Simulation summary

According to HSE06, a Cl substitutional on O in rhombohedral Ba2OsBiO6 (space group R-3) (1 out of 18) (remark: not the ground state) has a calculated maximum gap around the Fermi energy of 1.387 eV, a calculated energy gap between occupied and unoccupied states of 1.387 eV, a total spin magnetic moment of the cell of 8 Bohr magnetons and a largest local spin magnetic moment μ_spin of 1.650 Bohr magnetons.
According to r²SCAN+rVV10, a neutral vacant Ag site in tetragonal Ba2CoAgN (space group P4/mmm) (supercell size: 30 atoms) has a DOS near EF (about ±0.4 eV) of 0.505 states/eV per atom.
According to HISS+SOC, the (100) surface of YAlN2 (space group Pna21) (11.9 Å film) has an E_vac − E_VBM of 4.0 eV.
According to GGA-PBEsol, YRh2Zn4 (space group P42/mnm) (remark: without LO-TO splitting) has a highest Γ-point phonon frequency of 247 cm^-1.
According to HSE06, the orthorhombic TlNiO3 (100) surface (space group Pnma) (thickness t = 5.3 Å) has a largest local spin magnetic moment μ_spin of 0.934 Bohr magnetons.
At the r²SCAN+SOC level, the cubic TiNb3 (110) surface (space group Fm-3m) (thickness t = 9.2 Å) shows an E_vac − EF of 4.5 eV.
At the mTASK level, rhombohedral Hf5NbN6 (space group R32) shows a DOS near EF (about ±0.4 eV) of 0.247 states/eV per atom.
At the optPBE-vdW level, a neutral vacant Te site (site 1 of 2) in tetragonal Zn4SSeTe2 (space group I-4) (supercell size: 32 atoms) shows a calculated maximum gap around the Fermi energy of 1.532 eV and a calculated energy gap between occupied and unoccupied states of 1.532 eV.
At the PET-OMat-S (machine-learned potential) level, the monoclinic AgCuO2 (010) surface (space group P21/c) (thickness t = 8.2 Å) shows a surface energy of 0.9 J m-2.
At the HSE06 level, the orthorhombic IrIn3 (010) surface (space group Pnma) (thickness t = 12.5 Å) shows an E_vac − EF of 3.9 eV.
According to HSE06, the (11-20) surface of CaZnPH (space group R-3m) (8.0 Å film) has a calculated lowest direct band-gap energy E_dir of 2.127 eV.
According to GGA-PBEsol, tetragonal Ag2CuInSe4 (space group I-42m) (remark: without LO-TO splitting) has a highest Γ-point phonon frequency of 237 cm^-1.
At the GGA-PBEsol level, the rhombohedral AgBr3 (11-20) surface (space group R-3m) (thickness t = 8.4 Å) shows a surface energy of 0.1 J m-2.
According to r²SCAN, a Ta substitutional on Cu in 2H-CuAlO2 (space group P63/mmc) (25% Ta substitution) (remark: doubtful) has a total spin magnetic moment of the cell of 0.380 Bohr magnetons.
At the GGA-PBEsol level, YIr2O6 (space group P-31m) (remark: not the ground state) shows a lowest q = 0 optical phonon frequency ν_opt (minus sign if imaginary) of 134.2 cm^-1.
At the HISS level, a Sn substitutional on Al in orthorhombic Ta5AlSi2 (space group Fmmm) (1 out of 4) shows a DOS near EF (about ±0.4 eV) of 0.211 states/eV per atom.
At the PET-OMat-S (machine-learned potential) level, the (001) surface of AuAsTe (space group C2/m) (19.7 Å film) shows a surface energy of 0.0 J m-2.
At the TASK level, RuIrS4 (space group P21/c) shows a DOS near EF (about ±0.4 eV) of 0.462 states/eV per atom.
At the HSE06 level, the tetragonal SnGe3 (110) surface (space group I-42d) (6.3-Å-thick slab passivated with hydrogen) shows a conduction band minimum below the vacuum level of 3.2 eV.
According to rVV10, rhombohedral ScSiSe3 (space group R-3) has a G_Hill of 19.01 GPa, an E_Hill of 47.87 GPa, a second-order elastic constant C11 of 98.26 GPa, a second-order elastic constant C12 of 24.97 GPa and a second-order elastic constant C13 of 12.56 GPa.
According to PET-MAD-S 1.6 (machine-learned potential), a Sc substitutional on Ta (site 1 of 3) in trigonal Ta3Nb5C4 (space group P3m1) (1 out of 12) has an energy of substitution of 0.3 eV.
At the r²SCAN level, the monoclinic Ni7Cu3 (100) surface (space group C2/m) (thickness t = 12.3 Å) shows a surface energy of 2.3 J m-2.
Experimentally, ZnS (F-43m) has a band gap of 3.6 eV (β, 0 K). According to HSE06, zinc-blende ZnS (space group F-43m) has a calculated maximum gap around the Fermi energy of 3.396 eV and a calculated energy gap between occupied and unoccupied states of 3.396 eV.
According to GGA-PBEsol, tetragonal Cs2RbIn9 (space group I-4m2) has an enthalpy of mixing ΔH_mix from the I-4m2 end members CsIn3 and RbIn3 of -1.912 meV atom⁻¹.
According to r²SCAN, the tetragonal ScRuPtSn (100) surface (space group I-4m2) (thickness t = 4.3 Å) has a surface energy of 1.5 J m-2.
At the HSE06 level, tetragonal Pd2CuIn (space group I4/mmm) shows a DOS near EF (about ±0.2 eV) of 0.199 states/eV per atom and an average vF of 12.66 10⁵ m/s.
According to GGA-PBEsol, monoclinic Zn4Hg4TeSSe6 (space group Pm) has a ΔEf of -0.4 eV atom⁻¹.
According to LDA (VWN), the cubic TiNb2Sn (110) surface (space group F-43m) (thickness t = 9.3 Å) (remark: doubtful: it includes the strain energy of another functional's geometry) has a surface energy of 2.0 J m-2.
According to GGA-PBEsol, monoclinic Ni8Cu2Au (space group C2/m) has a magnetization M of 0.4 μB per atom.
According to r²SCAN, neutral interstitial As in rhombohedral Pb2AsI (space group R3m) (supercell size: 28 atoms) has a displacement d_max of the most displaced host atom of 1.353 angstrom.
At the PET-OMat-S (machine-learned potential) level, In substituting for Sn (site 1 of 3) in Pb4Sn3S5Se2 (space group Cm) (1 in 9) shows an energy of substitution of 0.1 eV.
At the r²SCAN+SOC level, a Si substitutional on Al (site 2 of 3) in orthorhombic Sr2AuAg3Al4 (space group C222) (1 out of 12) shows a DOS near EF (about ±0.4 eV) of 0.425 states/eV per atom.